{"formula": "TiNb2SiGe5", "sg": "C2", "xc": "HSE03", "computed VBM–CBM gap [eV]": 0.00}
{"formula": "Cs2OsO2Cl4", "sg": "I4/mmm", "xc": "HISS", "computed VBM–CBM gap [eV]": 4.24}
{"formula": "Ti3ZnAl(001)", "sg": "Cmcm", "case": "film 7.8 angstroms in thickness", "xc": "hybrid DFT (HSE06)", "computed VBM–CBM gap [eV]": 0.00}
{"formula": "AlCl3", "sg": "R-3", "xc": "r2SCAN+rVV10", "computed VBM–CBM gap [eV]": 6.03}
{"formula": "Al2B2N3As(010)", "sg": "Cm", "case": "film 4.0 angstroms in thickness", "xc": "hybrid DFT (HSE06)", "remark": "doubtful: a label or description may not fit the structure that was computed", "computed VBM–CBM gap [eV]": 1.81}
{"formula": "Ga2SeS", "sg": "Cm", "xc": "HISS", "computed VBM–CBM gap [eV]": 2.36}
{"formula": "HfZr3Sb2P2(11-20)", "sg": "P3m1", "case": "film 9.5 angstroms in thickness", "xc": "HSEsol", "computed VBM–CBM gap [eV]": 0.00}
{"formula": "CaHfO3(11-20)", "sg": "R-3", "case": "film 11.0 angstroms in thickness", "xc": "DFT (PBEsol)", "computed VBM–CBM gap [eV]": 3.94}
{"formula": "Zr4Zn2In5", "sg": "P2/m", "xc": "DFT (PBEsol)", "computed VBM–CBM gap [eV]": 0.00}
{"formula": "Co2Ni3", "sg": "I4/mmm", "case": "(110) surface, 3.4 Å film", "xc": "HSEsol", "computed VBM–CBM gap [eV]": 0.00}
{"formula": "Ta2WTiC4", "sg": "I-4m2", "xc": "DFT (PBEsol)", "computed VBM–CBM gap [eV]": 0.00}
{"formula": "CrBr2(001)", "sg": "P42/mnm", "case": "film 3.7 angstroms in thickness", "xc": "HISS", "computed VBM–CBM gap [eV]": 3.72}
{"formula": "InGa2P3", "sg": "C2/m", "xc": "rMS-RPBEl", "computed VBM–CBM gap [eV]": 0.88}
{"formula": "Ba4CaTe5", "case": "(11-20)-oriented film, approx. thickness: 10 Å, orientation: {110} (parent cubic basis), substitution: Pb for outermost Ba", "xc": "hybrid DFT (HSE06)", "computed VBM–CBM gap [eV]": 1.37}
{"formula": "La3Ti2N6", "sg": "I4/mmm", "case": "(101) surface, 3.9 Å film", "xc": "HISS", "computed VBM–CBM gap [eV]": 0.00}
{"formula": "CsSr2SbO5", "sg": "Immm", "xc": "GW (G0W0@r2SCAN)", "computed VBM–CBM gap [eV]": 4.62}
{"formula": "ZrSiTe", "sg": "P4/nmm", "case": "sheet, 2 layers", "xc": "HSE03", "computed VBM–CBM gap [eV]": 0.00}
{"formula": "BaCaCdSb2", "sg": "Cmc21", "case": "(100) surface, 7.1 Å film", "xc": "hybrid DFT (HSE06)", "computed VBM–CBM gap [eV]": 0.81}
{"formula": "Mg2CdTe3(010)", "sg": "Cc", "case": "film 20.5 angstroms in thickness", "xc": "TASK", "computed VBM–CBM gap [eV]": 3.51}
{"formula": "Rh3CuZn2", "sg": "Cmmm", "xc": "hybrid DFT (HSE06)", "computed VBM–CBM gap [eV]": 0.00}
{"formula": "AlInGa6Te4Se4", "sg": "P1", "xc": "HSE06+D3", "computed VBM–CBM gap [eV]": 1.23}
{"formula": "LiFeCl4(100)", "sg": "I-4", "case": "film 11.1 angstroms in thickness", "xc": "hybrid DFT (HSE06)", "computed VBM–CBM gap [eV]": 3.24}
{"formula": "In2GaAs2Sb(10-10)", "sg": "P-3m1", "case": "film 6.8 angstroms in thickness", "xc": "v2-sregTM", "computed VBM–CBM gap [eV]": 0.00}
{"formula": "Zr8OsRu", "sg": "P-1", "xc": "hybrid DFT (HSE06)", "computed VBM–CBM gap [eV]": 0.00}